Calculated properties

When Co5GeSi4(110) (P4/m, no. 83) (13.6 Å film) is calculated with BEEF-vdW (remark: doubtful: it includes the strain energy of another functional's geometry), the surface energy σ is 1.2 J m⁻².

When Hf3RhAu2Al3(10-10) (P-62m, no. 189) (17.3 Å film) is calculated with MS-B86bl (remark: doubtful: it includes the strain energy of another functional's geometry), the surface energy σ is 2.0 J m⁻².

When MgRu2Al3(101) (P4/mmm, no. 123) (11.7 Å film) is calculated with HSE06 (remark: doubtful: it includes the strain energy of another functional's geometry), the surface energy σ is 2.3 J m⁻².

When Pt2NiAg(110) (P4/mmm, no. 123) (3.9 Å film) is calculated with MACE-MPA-0 (machine-learned potential), the surface energy σ is 1.6 J m⁻².

When MoPt5Cu4(101) (P4/mmm, no. 123) (8.2 Å film) is calculated with optPBE-vdW (remark: doubtful: it includes the strain energy of another functional's geometry), the surface energy σ is 2.0 J m⁻².

We ran optB88-vdW on the (101) surface of HfTa4Si3 (I4/mcm) (4.5 Å film) (remark: doubtful: it includes the strain energy of another functional's geometry) and found that its surface energy σ is 2.2 J m⁻².

We ran r2SCAN+rVV10 on the (11-20) surface of In3Ga2As4Sb (R3m) (4.2 Å film) and found that its surface energy σ is 0.5 J m⁻².

When GaAlAsSb(100) (Pmm2, no. 25) (10.5 Å film) is calculated with WC (remark: doubtful: it includes the strain energy of another functional's geometry), the surface energy σ is 0.7 J m⁻².

When BeCu(110) (Pm-3m, no. 221) (3.8 Å film) is calculated with HSE06 (remark: doubtful: it includes the strain energy of another functional's geometry), the surface energy σ is 1.8 J m⁻².

We ran BEEF-vdW on LaGa2Ge2(11-20) (P-3m1, no. 164) (8.8 Å film) (remark: doubtful: it includes the strain energy of another functional's geometry) and found that its surface energy σ is 0.7 J m⁻².

We ran PET-MAD-S 1.6 (machine-learned potential) on the (100) surface of Hg2ZnTe3 (I-4m2) (11.2 Å film) and found that its surface energy σ is 0.2 J m⁻².

We ran rev-vdW-DF2 on the (10-10) face of kotulskite (PdTe) (P63/mmc, no. 194) (3.6 Å film) and found that its surface energy σ is 0.6 J m⁻².